Simulation summary

Formula & Case & Method & net atomic charge of titanium from intrinsic atomic orbitals [e] & q$_{IAO}$(ox) [e] & IAO group charge averaged over the water ligands [e] & Most positive H atomic charge (IAO) [e] & Unpaired spin population on the Ti atom \\
\hline
aqueous [Ti(C2O4)(H2O)4]⁺ & octahedral, doublet, ligand bound by 2 carboxyl O; ligand, in any protonation state: oxalate & ωB97M-V/SMD//B3LYP-D4 with no outer waters & 1.46 & -1.33 & 0.22 & 0.449 & 0.98 \\